Calculated properties

formula	system	functional	remark	result
the gas-phase ion-pair formation e⁻ + WF4Cl2 → WF4Cl⁺ + Cl⁻ + e⁻	-	ωB97M-V//ωB97X-D3(BJ)	not checked against measurements	thermochemical threshold energy at 0 K 8.17 eV
PH₃ on 1 ML fcc-site H preadsorbed on Ru(0001)	molecular adsorption, coverage 0.99 nm⁻²	r²SCAN+rVV10	-	deformation energy of the surface 0.52 eV; deformation energy of the adsorbate 0.09 eV; interaction energy of the deformed adsorbate and surface -1.25 eV; nonlocal dispersion term of the adsorption energy -0.23 eV; zero-point energy change on adsorption 0.12 eV; highest harmonic wavenumber of the adsorbate 2426 cm-1
the aqueous cleavage of the Si-O bond of Si(OH)2F-OSiH3 (a cluster model of SiO2) by acid hydrolysis with H3O⁺	3 further explicit waters, etchant at 1 mol/L, associative path	PBE0-D3(BJ)/SMD//B3LYP-D4	this method missed its lab check; in ωB97M-V/SMD it lies below a neighboring minimum, so is no barrier from that side; probably too high, as the hydronium must stay beside the bond	Gibbs energy of the first transition state relative to the separated reactants (Si-O forms, 25 °C) 59.8 kJ/mol
InGaZnO₄ (amorphous, low density, 5.24 g/cm³)	O atom (bonded to 2 In and 1 Zn; 2.82 Å from the defect) at an O vacancy holding two H (charge +2; as one H on metal and a hydroxyl; the missing O was bonded to 1 In, 1 Ga and 1 Zn; nearest metals Ga at 1.6 Å, Zn at 2.0 Å, Zn at 3.0 Å, In at 3.0 Å and In at 3.6 Å)	DFT (r2SCAN)	not checked against measurements; a learned potential made the glass; without the cell's charged background, about 0.2 eV higher per unit of positive charge; with the core hole its sign may differ	initial-state O 1s binding-energy shift (relative to its element's mean in the defect-free film) 0.52 eV; initial-state O 1s binding-energy shift (relative to the same atom without the defect) 0.50 eV